As$_2$Se$_3$ (amorphous), reaction Se-Se + HCl → Se-Cl + H-Se of one molecule with one Se-Se bond, at one 2.35 Å bond picked as typical, with the attacked Se bonded to 1 Se and 1 As, and the leaving Se to 1 Se and 1 As at an angle of 103° to the bond, with the molecule beside it, before it reacts; r²SCAN+rVV10 (remark: a learned potential made the glass); distance from the attacked Se to the leaving Se 2.36 Å; distance from the attacked Se to the molecule's Cl 4.41 Å; distance from the molecule's Cl to the transferred H 1.35 Å; distance from the leaving Se to the transferred H 2.10 Å